Computed values

| compound | symmetry | method | remark | result |
|---|---|---|---|---|
| RhTiP | P-62m | MACE-MPA-0 (machine-learned potential) | without LO-TO splitting | highest zone-center phonon frequency 324 cm⁻¹ |
| ScWB2 | Amm2 | HSE06 | - | calculated band gap 0.00 eV |